DFT results

Compound, Symmetry, System, Functional, Remark, Result
bare Cu(111) versus amorphous SiO2 with 4.1 OH per nm², -, "initial uptake of HfCl4 after the inhibitor 1,3-dimethylimidazol-2-ylidene (100 Pa; a layer with a one-molecule gap in each cell wherever it stays, which leaves SiO2 with none), precursor at 10 Pa", transition-state theory on r²SCAN+rVV10 (no better than guessing on published processes), "this method missed its lab check on sticking probabilities; first steps on ideal surfaces, not a film's selectivity; one patch of a glass that a learned potential made; the limits are for a further step that takes 1 s or no time; the slab has a lower form; this approach missed its lab check on selectivity; uptake on Cu(111) is rough; uptake on SiO2 may be too high", lower bound on log10(r_uptake on Cu(111) / r_uptake on SiO2) at 250 °C -3.7; lower bound on log10(r_uptake on Cu(111) / r_uptake on SiO2) at 350 °C -5.7; upper limit of log10(R_Cu(111)/R_SiO2) for uptake at 250 °C 0.0; upper limit of log10(R_Cu(111)/R_SiO2) for uptake at 350 °C 0.0
"aqueous conversion of [Co(C2H3N3)(H2O)5]³⁺ (octahedral, singlet, ligand bound by 1 ring N, protonated at ring N) to [Co(C2H4N3)(OH)(H2O)4]³⁺ (octahedral, quintet, ligand bound by 1 ring N, protonated at ring N ×2)", -, "balanced by liquid water; ligand, in any protonation state: 1,2,4-triazole", ωB97M-V/SMD//B3LYP-D4 with no outer waters, not checked against measurements, standard ΔG at 25 °C 53.0 kJ mol⁻¹
isolated neutral Te–Tl atom pair, -, "lowest electronic state obtained, classical binary collision, repulsive part of the potential only, energy in the centre-of-mass frame", scalar-relativistic LDA, not checked against measurements, diffusion cross-section Q⁽¹⁾ at E = 100 eV 5.89 Å²; diffusion cross-section Q⁽¹⁾ at E = 300 eV 3.93 Å²; diffusion cross-section Q⁽¹⁾ at E = 1000 eV 2.31 Å²; diffusion cross-section Q⁽¹⁾ at E = 3000 eV 1.29 Å²
InGaZnO4 with an amorphous structure, -, "Zn atom (neighbours O at 1.88, 1.95 and 2.01 Å; nearest metal In at 2.99 Å; 1.8 Å from the defect) at an O vacancy (charge +1; the missing O was bonded to 3 In and 1 Zn; nearest metals Zn at 1.8 Å, In at 2.0 Å, In at 2.3 Å, In at 2.5 Å and Ga at 3.6 Å)", LAK on r²SCAN geometries, not checked against measurements; a learned potential made the glass; the isotropic part lacks core polarization; this form is never the stable one in HSE06, A_iso(⁶⁷Zn) 146 MHz; smallest-magnitude principal value of the ⁶⁷Zn hyperfine tensor 137 MHz; principal value of A(⁶⁷Zn) with the second-largest magnitude 139 MHz; largest-magnitude ⁶⁷Zn A-tensor principal component 162 MHz
β-Si3N4(0001) surface terminated with 6.0 NH2 and 6.0 NH per nm², -, "loss peak (mostly the scissor of NH2 bonded to Si) in the infrared difference spectrum (after less before, reacting groups only, field normal to the surface, 20 cm-1 line width) of the step N-HfCl3* + NH3 → N-HfCl2(NH2)* + HCl (earlier: HfCl4 binds at N-H and loses Cl as HCl), cell area 1.5 nm²", r²SCAN+rVV10, not checked against measurements; the product may have lower forms, "loss of infrared intensity per cell, expressed as that of a single line of equal height 22 km/mol"
"w-AlN with 16.7% La on the cation sublattice, ordered as complete columns parallel to c", -, "Al40La8N48 periodic cell, no epitaxial constraint, relaxed lattice", r²SCAN+rVV10, -, static k value perpendicular to the c-axis at fixed strain 11.53; static k value along c at fixed strain 11.98
MgZn7Se8, "F-43m, no. 216", "lanthanum-for-magnesium substitution (La_Mg), atomically ordered alloy", HSE06 + a hydrogenic model with r²SCAN's band mass, less sure for a partly filled d or f shell; the host's gap may be too narrow; this method missed its lab check, charge-state transition level (0/+1) referenced to the VBM 2.47 eV; charge-state transition level (0/+1) under the CBM 0.02 eV
gaseous In(SH)3, -, name: tris(sulfanyl)indium, ωB97M-V without VV10//ωB97X-D3(BJ), not checked against measurements, mean static electronic polarisability 15.6 Å³
the gas-phase ion-pair formation e⁻ + Si(iBu)Cl2 → SiCl2⁻ + iBu⁺ (rearranged) + e⁻, -, -, CCSD(T)//ωB97X-D3(BJ), not checked against measurements, reaction threshold energy from thermochemistry at 0 K 7.36 eV
amorphous In-Zn-O with In:Zn = 1:3, -, "In atom (bonded to 4 O; to 5 O without the defect; 2.62 Å from the defect) at an O vacancy (charge +2; the missing O was bonded to 1 In and 3 Zn; nearest metals Zn at 1.9 Å, In at 2.6 Å, Zn at 2.7 Å, Zn at 2.7 Å and Zn at 3.1 Å)", HSE06 on r²SCAN geometries, "such values missed their lab check, which had only other elements; a learned potential made the glass", indium-115 quadrupolar coupling C_Q 265 MHz
gas-phase dissociation SH(OEt) → S(OEt) + H, -, -, ωB97M-V//ωB97X-D3(BJ), not checked against measurements, bond dissociation energy at 0 K 3.25 eV
amorphous indium gallium zinc oxide with an atomic ratio of In:Ga:Zn = 1:4:1, -, "Ga atom (neighbours O at 1.83, 1.85, 1.85 and 1.86 Å; nearest metal Ga at 3.12 Å; 4.41 Å from the defect) at an O vacancy (charge +1; the missing O was bonded to 1 In and 2 Ga; nearest metals Ga at 1.7 Å, Ga at 2.2 Å, In at 2.5 Å, Ga at 3.1 Å and Ga at 3.4 Å)", LAK on r²SCAN geometries, a learned potential made the glass; this form is never the stable one in HSE06, local s spin magnetization inside the PAW sphere 0.003 electrons; p-electron spin moment of the atom within its PAW sphere 0.004 electrons; d spin density integrated over the atom's PAW sphere 0.001 electrons
amorphous SiO2 with an OH coverage of 4.1 nm⁻², -, "etch step (*O)SiF3 + HCl(g) → *OH + SiClF3(g) (HCl breaking the last Si-O back bond; once the site has reacted with 2 HF), initial bond lengths at one Si site: Si–F 1.56, 1.57, 1.57 Å, Si–O 1.60 Å, cell area 1.45 nm²", r²SCAN+rVV10, "not checked against measurements; one patch of a glass that a learned potential made; one site of one small amorphous model; the surface is metastable, as it has a lower form", "adsorption energy before reaction (negative if bound) -0.41 eV; reaction energy from the separated reactants to the separated products 0.52 eV; reaction energy ΔE = E(separated products) − E(separated reactants), best site found 0.35 eV; E(adsorbed products) − E(separated reactants) 0.10 eV"
H-covered Ge(111), -, "reaction SiH3(g) + H* → SiH4(g) (abstraction by a radical) at a surface Ge atom, 1.25 nm² cell", HSE06-D3(BJ)//r²SCAN+rVV10 with a ωB97M-V cluster correction, r2SCAN+rVV10 missed its lab check on barriers; its electronic state is in doubt; no saddle was found; the barrier from the intact adsorbed state is unknown, "max(Ej − Ei) over all states i and later states j of the reaction path, including the desorbed state 0.21 eV"
gaseous GeCl3(OEt), -, name: trichloro(ethoxy)germane, ωB97M-V//ωB97X-D3(BJ), -, contribution of chlorine 3p atomic orbitals to the molecular orbital holding the excess electron in the relaxed anion 46 %; contribution of germanium 4s atomic orbitals to the molecular orbital holding the excess electron in the relaxed anion 30 %; contribution of germanium 4p atomic orbitals to the molecular orbital holding the excess electron in the relaxed anion 14 %; √⟨r²⟩ of the excess-electron orbital at the anion's equilibrium structure 2.2 Å
Mg at the Σ3 (112) symmetric tilt boundary with a [1-10] tilt axis in fcc copper, -, "Cu-site substitution, solute areal density 6.39 nm⁻²", r²SCAN + Landauer transport, this method missed its lab check on pure metals' clean boundaries; the solute changed the boundary's structure; may not be converged, ΔRA relative to the clean boundary 0.051 fΩ m²; specific resistance 0.156 fΩ m²; mean electron reflectance 15.0 %; Landauer conductance per unit area 0.9588 ×10¹⁵ S/m²
clean Si-Co-Si trilayer-terminated CoSi2(111), -, "O atom (in CO; bonded to C) of reacted COS (split into CO (on Co) and S (on Co and Si)), adsorbate coverage of 0.91 per nm²", r²SCAN on r²SCAN+rVV10 geometries, other products may be lower, Bader effective charge of oxygen in the ground state -1.13 e; atoms-in-molecules (AIM) charge on O with the core vacancy present and its charge counted -0.71 e; Bader electrons gained by the adsorbate upon core-hole creation (overestimates the charge transfer) 0.94
gas-phase reaction SiFI3 → SiFI + I2, -, -, transition-state theory on ωB97M-V//PBE0-D3(BJ) with Lindemann falloff, this method missed its lab check on main-group rates; spin-contaminated, log10(k/s⁻¹) at 300 °C and 100 Pa N2 -14.5
a-SiCN:H with 39 at.% H (modeled as Si36N22C28H54), -, "reaction Si-C + NH3 → Si-NH2 + H-C of one molecule with one Si-C bond, single typical site: bond length 1.9 Å, Si under attack with 1 N and 3 C neighbors, departing C with 1 H and 3 Si neighbors and angles to the bond of 104°, 110° and 121°", r²SCAN+rVV10, this method missed its lab check on reaction energies; the glass is a bond-switching model, "reaction free energy ΔG (T = 25 °C, p = 1 bar for each gas) 2.24 eV; reaction free energy ΔG (T = 400 °C, p = 1 bar for each gas) 2.85 eV; reaction free energy ΔG (T = 900 °C, p = 1 bar for each gas) 3.60 eV"
amorphous indium gallium zinc oxide with an atomic ratio of In:Ga:Zn = 3:1:1, -, "O atom (bonded to 3 In and 1 Ga at 1.88 to 2.38 Å), pristine structure from quench run 4", r²SCAN with semicore states, such values missed their lab check; a learned potential made the glass, NQCC C_Q for ¹⁷O -3.35 MHz
monoclinic hafnia, -, "hydrogen at an interstitial site (H_i), q = +1, defect density 1×10²⁰ cm⁻³, without phonon-carrier scattering, orientational average", PBEsol (partly with r²SCAN force constants) + T-matrix and Boltzmann transport, the same calculation in r2SCAN missed its lab check on dopants that give free carriers; the defect's scattering is probably a little low; the host's anharmonic force constants fit less well than usual, phonon thermal conductivity at 300 K including only the defect's force-constant perturbation and not its mass 12.5 W m⁻¹ K⁻¹
gaseous NbBr5, -, name: niobium pentabromide, PBE0-D3(BJ)//ωB97X-D3(BJ), not checked against measurements, vertical ionisation energy (VIE) 9.71 eV; IP_ad (cation rearranges during geometry optimization) 9.07 eV; EA_v 3.03 eV; EA_adiab 3.30 eV; anion VDE 3.40 eV
gaseous Ni(EtCp)2, -, name: bis(ethylcyclopentadienyl)nickel, r²SCAN-D4//ωB97X-D3(BJ), not checked against measurements, EA_v 0.02 eV; adiabatic EA with rearrangement of the anion 0.45 eV; anion VDE (rearranged anion structure) 1.42 eV
MoPt2Si3, "Pmc2_1, no. 26", "after r2SCAN structural relaxation, unit cell with a < c < b", HSE06, -, ⟨vF⟩ 7.83 ×10⁵ m/s
Ti2AlN, "P6_3/mmc, no. 194", "hydrogen at an interstitial site (H_i), additional low-energy H_i geometry, neighbours Ti ×3, Al ×3, N ×1, nearest perfect-lattice Ti site at 2.03 Å", r2SCAN, not checked against measurements, ZPE-uncorrected site energy measured from the r2SCAN-preferred hydrogen site (coordination of 1 Al and 3 Ti) 0.03 eV
(0001) face of bare cobalt, -, "ordered monolayer of the phosphonic acid C6H7O3P (R-PO(OH)2 → RPO3* + H2, R = phenyl), 4.76 molecules/nm², 2 per cell", BEEF-vdW on rev-vdW-DF2 geometries, not checked against measurements; uncertain by about 0.2 μB, ΔM_spin of the FM slab upon adsorption 0.5 μB per molecule
"tetragonal Y:HfO2 (space group P42/nmc) with 12.5% Y on the cation sublattice, 3.12% compensating vacancies on the O sublattice and sequential dopant filling of adjacent cation layers perpendicular to the polar phase's c axis", -, "Hf28Y4O62 periodic cell, no epitaxial constraint, relaxed lattice", HSE06, "not checked against measurements; the tetragonal cell is distorted, and is tetragonal only on average", "min(apc, bpc, cpc) 5.114 Å; intermediate pseudocubic lattice parameter 5.123 Å; pseudocubic long-axis length 5.152 Å"
gaseous FeCpEt(CO), -, name: carbonyl(cyclopentadienyl)(ethyl)iron, ωB97X-D3(BJ), a ground state's spin is unsure, shortest center-to-ligand Fe-C distance 1.769 Å; longest center-to-ligand Fe–C distance 2.094 Å; θ_C-Fe-C 92 deg; C-Fe-Cp angle (min.) 127 deg; max ∠(C–Fe–Cp) 129 deg
SiH(CH3)3(a) → SiH(CH3)2(a) + CH3(a) on the ruthenium (0001) surface, -, -, harmonic transition-state theory on r²SCAN+rVV10//rev-vdW-DF2, the same calculation in rev-vdW-DF2 missed its lab check on barriers; it probably has a faster way to split, "base-10 logarithm of the forward reaction rate constant in s⁻¹ at 200 °C 5.3; base-10 logarithm of the forward reaction rate constant in s⁻¹ at 300 °C 6.1; base-10 logarithm of the forward reaction rate constant in s⁻¹ at 400 °C 6.7; log10(k_rev/s⁻¹) at 300 °C, per site at unit coverages -11.8; log10 γ at 300 °C, γ = reaction probability per gas-surface collision -4.4"
the reaction AlBr* → Al* + Br* on W(110), -, -, harmonic transition-state theory on r²SCAN+rVV10//rev-vdW-DF2, the same calculation in rev-vdW-DF2 missed its lab check on barriers; an earlier saddle may be higher, "base-10 logarithm of the forward reaction rate constant in s⁻¹ at 200 °C 9.5; base-10 logarithm of the forward reaction rate constant in s⁻¹ at 300 °C 10.0; base-10 logarithm of the forward reaction rate constant in s⁻¹ at 400 °C 10.3; log10(k_rev/s⁻¹) at 300 °C, per site at unit coverages 6.9; log10 γ at 300 °C, γ = reaction probability per gas-surface collision 0.0"
amorphous indium gallium zinc oxide with an atomic ratio of In:Ga:Zn = 4:2:3, -, "O atom (bonded to 1 In and 2 Zn; to 1 In, 1 Ga and 2 Zn without the defect; 1.54 Å from the defect) at interstitial H (charge -1; as a hydroxyl; nearest metals Zn at 2.3 Å, Ga at 2.3 Å, Zn at 2.6 Å, Zn at 2.7 Å and In at 2.7 Å)", HSE06 on r²SCAN geometries, "such values missed their lab check; a learned potential made the glass; metals trap two of the electrons, and in HSE06 such forms are almost never as stable as charge +1", NQCC C_Q for ¹⁷O 3.92 MHz
"ZrO2:Gd (Pca2₁, 6.25% cation-site substitution, 1.56% of O sites vacant for charge balance)", -, "(001) film with εxx = εyy = -1% in the film plane, one Zr30Gd2O63 SQS supercell, all polar units switched together via the tetragonal phase", r²SCAN+rVV10, -, average displacement of the anions with respect to the cations 0.530 Å; average dynamical charge per anion along the switching path -2.03 e